Simulation summary

r2SCAN+rVV10 predicts that monoclinic BiMnRhSe4 (space group C2/m) has a magnetic moment per atom of 0.00 Bohr magnetons per atom. r²SCAN gives triclinic Cs9Os4O21 (space group P1) (remark: the magnetic order is undecided) a magnetic moment per atom of 0.03 Bohr magnetons per atom.